Simulation summary

DFT-PBE run on Pb₂SnTiO₆ [R3m] (remark: doubtful) finished: shortest Pb nearest-neighbor distance = 2.455 Å
DFT-PBEsol run on Pb₂SSe [C2/m] finished: shortest Pb nearest-neighbor distance = 2.962 Å
DFT-PBEsol run on CaPbNb₂O₆ [P4/mmm] (remark: doubtful) finished: shortest Pb nearest-neighbor distance = 2.832 Å
DFT-r2SCAN run on Pb₂ZrRuO₆ [R3m], 8 GPa (remark: doubtful) finished: shortest Pb nearest-neighbor distance = 2.623 Å